First-principles data

UZr3C4 (I4132); DFT (r2SCAN); volume per atom: 14 Å3/atom
InGaTeO6 (P-31c), (10-12) facet; DFT (r2SCAN); surface energy γ: 1.2 J/m2
Cs3BiS4 (Pnma); r2SCAN+rVV10; crystallographic density Dx: 4.17 g/cm³; signed distance to the hull of all other phases (positive above): 80 meV per atom; atomization energy per atom: 3.13 eV/atom
MgHgGeTe4 (I-4); r2SCAN+rVV10; heat of formation: -0.3 eV/atom